amorphous Si$_{2}$N$_{2}$O surface with 1.7 NH$_{2}$/nm², 3.4 OH/nm² and 3.4 NH/nm², etch step (*N)(*O)2Si(NH2) + HF(g) + NH3(g) → (*N)(*O)SiF(NH2) + *OH + NH3(g) (HF breaking the Si-O back bond, with NH3 as the proton's relay), reacting Si: initial d(Si-O) = 1.63, 1.64 Å, d(Si-N) = 1.71, 1.72 Å, 1.63 Å bond broken, 1.18 nm² supercell by RPBE//r²SCAN+rVV10 (remark: r2SCAN+rVV10 missed its lab check on barriers; a better way to the gas may need less; a higher saddle may lie on the way; a proton is already shared or passed in the adsorbed state; its edge-sharing tetrahedra may be unusually reactive; one patch of a glass that a learned potential made; one site of one small amorphous model; other bonds change too; the saddle covers only a later part of the step; the surface is metastable, as it has a lower form) -> overall activation barrier including desorption (largest uphill energy difference from any state to a later one) 1.29 eV
otherwise chlorine-terminated Si(001)-2×1 surface, reaction F* + H* → HF(g) (recombinative desorption) at the two atoms of one dimer (Ge-F and Ge-H), simulation box cross-sectional area: 2.36 nm2 by HSE06-D3(BJ)//r²SCAN+rVV10 (remark: r2SCAN+rVV10 missed its lab check on barriers) -> E$_{a}$ 1.83 eV, activation barrier for the reverse reaction, starting from the adsorbed products 0.51 eV
4H-silicon carbide (P6$_{3}$mc, hexagonal), Be$_\text{Si}$, 4H, q = 0, S = 1, Si(h) site, approx. Cs symmetry by HSE06 -> net unpaired spin on all beryllium atoms combined 0.13 electrons, net unpaired spin on all carbon atoms combined 1.79 electrons, net unpaired spin on all silicon atoms combined 0.08 electrons
dimolybdenum nitride (Mo$_{2}$N) (I4$_{1}$/amd, tetragonal), Li$_\text{Mo}$ by optB86b-vdW on r²SCAN geometries (remark: not checked against measurements; the host's order may not be its lowest; the perfect host can distort, which makes this less sure; may not be converged with the cell's size) -> dissolution energy of Li with elemental bulk Li and Mo as reference states -0.95 eV
Ni in place of one Mo atom 4.6 Å below the Mo(100) surface by rev-vdW-DF2 (remark: run without spin, though it may be magnetic) -> height of the nickel atom over the uppermost atoms of the pristine surface -4.64 Å, deviation of the nickel atom from the regular lattice position 0.05 Å, minimum Ni–Mo interatomic distance 2.71 Å, net Bader charge of Ni -0.43 e, largest atomic displacement in the host lattice 0.09 Å
substitutional chlorine impurity (Cl_O) in amorphous Ga$_{2}$O$_{3}$, O site originally coordinated by three Ga atoms at 1.81, 1.89 and 1.90 Å by r2SCAN (remark: a learned potential made the glass; not checked against measurements; one site in one model; includes a lasting rearrangement of the glass) -> ΔE$_{rxn}$ of O vacancy filling (½Cl$_{2}$ reference, charge 0 → +1, E$_{F}$ = E$_{C}$, negative when favored) -0.83 eV
monoclinic ZrO2 (P21/c), Sc on Zr's site next to Ta on Zr's site, in its lowest form at each charge by HSE06 (remark: the supercell may bias an open shell's anisotropy; not checked against measurements) -> ΔE$_{form}$ at ε$_{vol}$ = -1.5% (hydrostatic), q = +1, E$_{F}$ at VBM -94 meV, ΔE$_{form}$ at ε$_{vol}$ = +1.5% (hydrostatic), q = +1, E$_{F}$ at VBM 75 meV, strain-induced shift in formation energy under -2% in-plane biaxial strain on (001), q = +1, E$_{F}$ = E$_{VBM}$ -222 meV, strain-induced shift in formation energy under +2% in-plane biaxial strain on (001), q = +1, E$_{F}$ = E$_{VBM}$ 138 meV, change in defect formation energy at -1% strain under uniaxial stress along [100], charge state +1, Fermi level at the VBM -40 meV, change in defect formation energy at +1% strain under uniaxial stress along [100], charge state +1, Fermi level at the VBM 35 meV
amorphous multicomponent oxide with In, Ga and Zn cations in a mole ratio of 1:4:1, O atom (bonded to 1 In, 2 Ga and 1 Zn; 3.62 Å from the defect) at an O vacancy holding one H (charge +1; as H on metal; the missing O was bonded to 2 Ga and 1 Zn; nearest metals Ga at 1.7 Å, Ga at 2.2 Å, Zn at 2.7 Å, Ga at 2.9 Å and Ga at 3.5 Å) by HSE06 on r²SCAN geometries (remark: such values missed their lab check; a learned potential made the glass) -> ¹⁷O quadrupolar coupling constant C_Q 5.19 MHz
tungsten disilicide (WSi$_{2}$) (I4/mmm, tetragonal), Be solute, Δμ$_{i}$ ≤ 0 and vacancy E$_{f}$ ≥ 0 as the only bounds on the rich limits, no limits from other compounds by r2SCAN (remark: not checked against measurements; may not be converged with the cell's size; this route is in doubt) -> W-rich equilibrium activation enthalpy of interstitial diffusion, with its most stable site as the zero of energy 5.75 eV, Si-rich equilibrium activation enthalpy of interstitial diffusion, with its most stable site as the zero of energy 5.28 eV
cubic diamond (carbon), S$_\text{C}$-B$_\text{C}$ pair, charge 0, spin 1/2, about Cs symmetry, nucleus: C with 3 C at 1.50 to 1.55 Å and 1 S at 1.70 Å, 1.7 Å from the atom with the most spin, mean of 2 alike by r²SCAN on HSE06 geometries (remark: in a test radical the isotropic part was over 25% off the all-electron value) -> ¹³C isotropic hyperfine parameter a$_{iso}$ 106 MHz, ¹³C anisotropic hyperfine parameter b (A∥ = a + 2b) 9.33 MHz
antiparallel bilayer of GaSe-type AlSe on ZrS2 sliding from AbC AccA to AbC BaaB stacking, site letters run upward, cations lowercase and anions uppercase, layers constrained to equal in-plane lattice constants by optB86b-vdW (remark: not checked against measurements; sensitive to the choice of valence shells) -> interlayer binding energy (in AbC AccA stacking) 20.65 meV/Å², sliding barrier out of AbC AccA stacking 20.35 meV per unit cell, activation energy for interlayer sliding per unit area from AbC AccA stacking 1.715 meV/Å², energy barrier to sliding out of AbC BaaB stacking 6.00 meV per unit cell, maximum interlayer shear stress for sliding out of AbC AccA stacking 341 MPa
α-aluminum oxide (R$\bar{3}$c, rhombohedral), Zn$_\text{Al}$-Y$_\text{Al}$ pair, charge +2, spin 3/2, about C1 symmetry, nucleus: Al with 6 O at 1.83 to 2.00 Å, 1.91 Å from the atom with the most spin by HSE06 (remark: the ground state is unsure; the isotropic part lacks core polarization) -> ²⁷Al isotropic hyperfine coupling constant -8.34 MHz, ²⁷Al dipolar hyperfine coupling b (A$_{∥}$ = a$_{iso}$ + 2b) 0.38 MHz
PZT 50/50 (Pb$_{2}$ZrTiO$_{6}$) (R3m, rhombohedral), Pd$_\text{Ti}$ by r²SCAN with HSE06 band edges (remark: a charge may not be stable) -> E$_{ZPL}$ (hole capture, initial charge -1) 2.02 eV, Franck–Condon relaxation energy on hole trapping by the -1 charge state 1.05 eV, mean phonon energy E$_{ph}$ for capture of a hole by the -1 charge state 61 meV, classical barrier height E$_{b}$ for nonradiative h⁺ capture at q = -1 0.22 eV, emission FWHM at 300 K for hole capture in charge state -1 0.66 eV
RuOF$_{4}$·CH$_{3}$CH(CH$_{3}$)OH reactant complex preceding gas-phase protolysis to RuO(CH$_{3}$CH(CH$_{3}$)O)F$_{3}$ + HF, spin singlet by ωB97X-D3(BJ) -> length of the Ru–F bond that is cleaved in the reaction 1.86 Å, Ru-F Mayer bond order (bond broken by the reaction) 0.79, length of the H–O bond that is cleaved in the reaction 0.97 Å, H-O Mayer bond order (bond broken by the reaction) 0.94, ruthenium–oxygen distance for the bond that the reaction forms 2.29 Å, MBO of the Ru–O bond that forms in the reaction 0.38
otherwise H-covered Ge(110), reaction GeCl2(g) → GeCl2* (addition to dangling bonds; the Ge atom bridges the two sites) at two bonded surface atoms (bare Ge and bare Ge), 1.36 nm² cell by rev-vdW-DF2//r²SCAN+rVV10 (remark: not checked against measurements; one of the step's bonds has already formed) -> pre-reaction adsorption energy, negative when bound -0.76 eV
reaction Ir(C2H4)2Cp(g) + 9/4 H2O(g) → Ir(s) + 7/8 CpH(g) + 7/4 C2H4(g) + 9/8 CO2(g) + 21/8 H2(g) by CCSD(T) with measured sublimation enthalpies -> enthalpy of reaction at 298 K 1.09 eV